Computed values

When Rh replacing Hf in ordered Hf₀.₅Zr₀.₅O₂ [P2₁] (ordered phase of the alloy) is calculated with r2SCAN meta-GGA (remark: the spin is unsure), the Rh local moment for q = -2 (PAW sphere) is 0.84 Bohr magnetons.